formula & case & theory & remark & excess stress per face along the cell's 5.06 Å edge (positive if tensile) [N/m] & excess stress per face perpendicular to the cell's 5.06 Å edge (positive if tensile) [N/m] & magnitude of the shear excess stress per face along the cell's 5.06 Å edge [N/m] \\
\hline
freestanding (001)-oriented tetragonal Hf0.5Zr0.5O2 (P42/nmc) thin film with a thickness of 6 cation layers & Miller indices referred to a 3.6 × 3.6 × 5.2 Å cell, alternating Hf and Zr planes, 3 H2O adsorbed per 26 Å² cell on each surface & r²SCAN+rVV10 & not checked against measurements; the film left that phase as it relaxed, and what it became depends on the search & -2.82 & -0.04 & 0.02 \\
vacuum-separated ZrO2 (001) slab containing 6 cation planes and constructed from the non-centrosymmetric orthorhombic structure (space group Pca2_1) & polar axis [001], adsorbed F⁻ on the + face and O → F on the − face, 2 each per 27 Å², faces named by the polarization before relaxation & r²SCAN+rVV10 & not checked against measurements; the film left that phase as it relaxed, and what it became depends on the search & -0.21 & 1.07 & 1.02 \\